At the PBEsol level, the trigonal PtSTe (11-20) surface [P3m1, trigonal] (9.6 Å film) shows a density of states within about 0.2 eV of the Fermi energy of 0.427 states/eV per atom.

According to LDA, the (001) surface of PdSn [Pnma] (12.6 Å film) has a density of states within about 0.2 eV of the Fermi energy of 0.480 states/eV per atom.

According to PBEsol, FeNiB2 [P21/m] has a density of states within about 0.2 eV of the Fermi energy of 0.387 states/eV per atom.

At the PBE level, the L12 TiZn3 (111) surface [Pm-3m, cubic] (4.5 Å film) (remark: doubtful) shows a density of states within about 0.2 eV of the Fermi energy of 0.659 states/eV per atom.

At the PW91 level, monoclinic IrPtSi2 [P21/m, monoclinic] shows a density of states within about 0.2 eV of the Fermi energy of 0.142 states/eV per atom.

According to LDA, the (110) surface of Pt2AgZn [P4/mmm] (8.1 Å film) has a density of states within about 0.2 eV of the Fermi energy of 0.478 states/eV per atom.

According to r2SCAN, the monoclinic TiSiGe (100) surface [C2/m, monoclinic] (13.7 Å film) has a density of states within about 0.2 eV of the Fermi energy of 0.315 states/eV per atom.

At the PBE level, a (110) film of LaAu2 (about 8 Å thick, with Pd for the outermost Au) shows a density of states within about 0.2 eV of the Fermi energy of 0.609 states/eV per atom.